First-principles data

1. Si dangling bond with three C neighbors and an added Br atom near the polar 4H-SiC/SiO2 interface, at a depth of 0.8 Å in 4H-SiC, measured from interface 1 between its Si face (0001) and SiO2: r2SCAN (remark: one site in one model; the site was built around H, so may be tight; a lower structure may be missing; its depth differs with its charge; not checked against measurements) E_bind of Br (isolated-atom reference, positive = stable against loss of the atom), same charge 0 with and without the atom 1.91 eV, energy gained on binding a free Br atom with the Fermi level at the top of the 4H-SiC valence band 0.65 eV, Eb vs. free Br atom (EF = Ev + Eg/2 in 4H-SiC, > 0 if bound) 1.91 eV, Br binding energy relative to the gas-phase atom (positive when bound, electron chemical potential at the 4H-SiC CBM) 1.91 eV